DFT (PBEsol) gives the (010) surface of Bi2TiO5 [Cmc21] a surface energy σ of 0.69 J/m².

r²SCAN+U predicts that a neutral Ni vacancy defect (Vac_Ni) in ZnNiSi2O6 [C2/c] has a vacancy-induced change in total magnetic moment of 4 Bohr magnetons.

r²SCAN+rVV10 predicts that Li2Co3NbO8 [P6_3mc] has a theoretical density of 5.29 g/cm³, a ΔE vs. competing phases of 34 meV per atom and a cohesive energy per atom of 5.40 eV atom⁻¹.

r²SCAN+rVV10 predicts that ZrRuH3 [Pm-3m] has an atomic volume of 8.7 Å³/atom.

DFT (r2SCAN) predicts that Pd13Ga2 [C2/m] has a shear modulus of elasticity of 36 GPa and a Young's modulus of elasticity of 102 GPa.

DFT (r2SCAN) predicts that the (102) surface of MgBeTe2 [I-42d] (remark: on (102), next to Be and Te, at a higher saddle than the lowest, with the bond at 1.33 Å) has a TS energy for H2 bond scission calculated with the r2SCAN meta-GGA of 1.27 eV.

DFT (r2SCAN) gives SrNiZn [Pnma] a theoretical energy band gap of 0.00 eV.

DFT (r2SCAN) predicts that Ga2GeTe [I-42d] has a theoretical density of 5.32 g/cm³, a ΔE vs. competing phases of -19 meV per atom and a cohesive energy per atom of 3.20 eV atom⁻¹.

DFT (r2SCAN) gives a neutral O vacancy defect (Vac_O) in CaCu3Ga2Sb2O12 [Pn-3] (O-rich) a defect formation energy of 3.78 eV.

DFT (PBEsol) gives Hg5TeSe4 [P3m1] a total magnetic moment per atom of 0.00 μ_B/atom.

the study of doping limits (r²SCAN, against HSE06's band edges) gives NaGe2N3 [Cmc2_1] an n-type Fermi-level pinning position below the conduction band edge of -0.29 eV, a p-type dopability limit above the valence band edge of 0.92 eV and a higher of the two doping limits, each measured into the gap from its band edge of 0.92 eV.

the study of doping limits (r²SCAN+rVV10, against HSE06's band edges) gives MgCd3Se4 [P-43m] an n-type Fermi-level pinning position below the conduction band edge of -0.63 eV, a p-type dopability limit above the valence band edge of 0.08 eV and a higher of the two doping limits, each measured into the gap from its band edge of 0.08 eV.

DFT (r2SCAN) predicts that a (1 1 0) slab of Ti6C2N [C2/m] has a surface energy σ of 2.47 J/m².

DFT (r2SCAN) gives a (3-1-21) slab of Fe7RhSe16 [R-3] (no spin) a surface energy σ of 1.07 J/m².

DFT (r2SCAN) gives Ba4InTaO8 [Cmmm] a theoretical density of 6.96 g/cm³, a ΔE vs. competing phases of -33 meV per atom and a cohesive energy per atom of 5.88 eV atom⁻¹.

DFT (r2SCAN) gives Ba2W2N5 [P21/c] a bulk elastic modulus of 66 GPa.

RPBE gives a (20-21) slab of PdAuIn2 [P-3m1] a WF of 3.85 eV.

hybrid DFT (HSE06) predicts that Li18Ta17ReO36 [Cm] has a theoretical energy band gap of 2.05 eV.

the study of doping limits (r²SCAN, against HSE06's band edges) gives CaHf(BO3)2 [R-3] an n-type Fermi-level pinning position below the conduction band edge of 1.54 eV and a p-type dopability limit above the valence band edge of 1.43 eV.

the study of adsorption in HSE06 (starting from r²SCAN's structures) predicts that a (1 1 -3) slab of LaPt2Al3 [C2/m] has a H adsorption energy (HSE06) of -0.62 eV, an adsorption energy E_ads of CO calculated with the HSE06 hybrid functional of -1.281 eV and a HSE06-calculated ΔE_H* − ΔE_CO* of 0.66 eV.

DFT (r2SCAN) predicts that a (1 0 0) slab of cubic Zn2Ti3O8 has a surface energy σ of 1.03 J/m².

r²SCAN+rVV10 gives a neutral S vacancy defect (Vac_S) in wurtz-stannite Li2CdSnS4 a vacancy-induced change in total magnetic moment of 0.00 Bohr magnetons.

DFT (r2SCAN) gives FeSb2O6 [P4_2/mnm] a shear modulus of elasticity of 97 GPa and a Young's modulus of elasticity of 250 GPa.

DFT (r2SCAN) gives a (1 1 -1) slab of Tb2Ir2Sn [C2/c] a WF of 3.56 eV.